{"compound": "Zn₃HgSe₄", "space_group": "P-43m, #215", "method": "PBE", "mixing energy relative to ZnSe and HgSe in the F-43m structure [meV/atom]": 15.89}